Computed values

Within LDA, the neutral point defect Va_V (site 9 of 9) in V9S8 in P1, no. 1 (in the vanadium-rich limit, using a cell of 34 atoms) (remark: doubtful: it includes the strain energy of another functional's geometry) is found to have a formation energy of 2.26 eV.
A neutral Ti-on-Bi antisite in Ti7Bi in I4/mmm (32-atom cell, Bi-rich) was studied in r²SCAN, where its formation energy equals 0.98 eV.
Within optB88-vdW, the neutral point defect Vac_Se (site 3 of 4) in SnGeSi2Se8 in C2, no. 5 (48-atom supercell, elemental reference states) (remark: doubtful: it includes the strain energy of another functional's geometry) is found to have a formation energy of 1.47 eV.
The neutral point defect Vac_Sb (site 1 of 2) in a sheet of Sb3Se4 (in the antimony-rich limit, using a cell of 28 atoms) was studied in GGA-PBEsol, where its formation energy equals -0.23 eV.
Within GGA-PBEsol, a neutral As vacancy in YNbAsO in P4/nmm (32-atom cell, from the pure elements) is found to have a formation energy of 2.99 eV.
The neutral point defect Vac_Hf (site 1 of 3) in Hf5YN6 in C2/m, no. 12 (36-atom supercell, elemental reference states) was studied in r²SCAN (remark: doubtful), where its formation energy equals 1.65 eV.
Within SevenNet-0 (machine-learned potential), the neutral point defect Vac_La (site 2 of 2) in La6CO5 in C2/m, no. 12 (36-atom supercell, elemental reference states) is found to have a formation energy of 1.46 eV.
Within r²SCAN, the neutral point defect Mg_Al in AlInMg in I4mm, no. 107 (27-atom supercell, elemental reference states) is found to have a formation energy of -0.33 eV.
Within vdW-DF3-opt1, the neutral point defect Hg_Se in Zn2HgSSe2 in I-4m2, no. 119 (30-atom supercell, elemental reference states) (remark: doubtful: it includes the strain energy of another functional's geometry) is found to have a formation energy of 2.04 eV.
The neutral point defect Al_Ni (site 2 of 3) in AlNi4Sr2Ge3 in P-4m2, no. 115 (30-atom supercell, elemental reference states) was studied in LDA (remark: doubtful: it includes the strain energy of another functional's geometry), where its formation energy equals -0.36 eV.
Within SevenNet-l3i5 (machine-learned potential), the neutral point defect Vac_Se (next to 3 Mn) in Mn2ZrLiSe6 in P-3m1, no. 164 (30-atom supercell, elemental reference states) (remark: doubtful: it includes the strain energy of another functional's geometry) is found to have a formation energy of 1.26 eV.
Within r²SCAN, the neutral point defect In_Mg (13-fold site) in In2ZnMg6 in P-62m, no. 189 (27-atom supercell, elemental reference states) is found to have a formation energy of 0.30 eV.
Within HSE, a neutral Hf vacancy (next to 3 C and 1 N) in Hf2CN in R3m (28-atom cell, from the pure elements) (remark: doubtful: it includes the strain energy of another functional's geometry) is found to have a formation energy of 5.68 eV.
The neutral point defect Vac_Hf (site 1 of 4) in ZrHf4S9Te in P3m1, no. 156 (45-atom supercell, elemental reference states) was studied in rVV10 (remark: doubtful), where its formation energy equals 3.91 eV.
Within HSE, the neutral point defect Vac_Mo in Mo2Nb3 in I4/mmm, no. 139 (in the molybdenum-rich limit, using a cell of 25 atoms) (remark: doubtful: it includes the strain energy of another functional's geometry) is found to have a formation energy of 3.17 eV.
Within PET-OMat-S (machine-learned potential), the neutral point defect Va_Se in a sheet of VSe2H (48-atom supercell, elemental reference states) is found to have a formation energy of 1.37 eV.